First-principles data

compound & space group & case & functional & remark & result \\
\hline
tetragonal Pt$_4$Se$_3$S & No. 121 & - & DFT-HSE06 & - & hole eff. mass (directional harmonic avg.) 0.588 mₑ; mixing enthalpy with respect to P42/mmc PtS and P42/mmc PtSe 15.23 meV/atom \\
CsIn2NbTe4 & I-42m & - & DFT-PBEsol & - & hole eff. mass (directional harmonic avg.) 0.378 mₑ; isotropic shear modulus μ (Hill approximation) 5.76 GPa; VRH Young's modulus 15.51 GPa; second-order elastic constant C$_{11}$ 45.21 GPa; second-order elastic constant C$_{12}$ 11.30 GPa; second-order elastic constant C$_{13}$ 6.56 GPa \\
rhombohedral KIrSe$_2$ & No. 160 & - & TM & - & hole eff. mass (directional harmonic avg.) 0.984 mₑ \\
SnZrGe2O7 & C2 & - & DFT-PBEsol & - & hole eff. mass (directional harmonic avg.) 1.825 mₑ \\
hexagonal CsBeSb & No. 187 & - & DFT-PBEsol & - & hole eff. mass (directional harmonic avg.) 0.306 mₑ; isotropic shear modulus μ (Hill approximation) 22.19 GPa; VRH Young's modulus 54.00 GPa; second-order elastic constant C$_{11}$ 81.40 GPa; second-order elastic constant C$_{12}$ 23.10 GPa \\
orthorhombic Ba$_2$CdO$_3$ & No. 71 & - & DFT (LDA) & doubtful & hole eff. mass (directional harmonic avg.) 0.985 mₑ \\
trigonal SrMg$_2$AsP & No. 156 & superlattice period 1 + 1 & DFT (LDA) & - & hole eff. mass (directional harmonic avg.) 0.298 mₑ \\
rhombohedral Tl$_2$FBr & No. 166 & - & DFT (LDA) & - & hole eff. mass (directional harmonic avg.) 0.379 mₑ \\